Simulation summary

At the SCAN level, ordered SrS0.5Te0.5 [R-3m] (remark: doubtful: it includes the strain energy of another functional's geometry) shows a formation energy per atom of -2.17 eV atom⁻¹.
At the PBEsol level, BaH2 (barium hydride) [Fm-3m] shows a formation energy per atom of -0.48 eV atom⁻¹. When BaH2 (distorted PbCl2 type, Pnma) is measured, the formation enthalpy is -40.9 kcal/mol.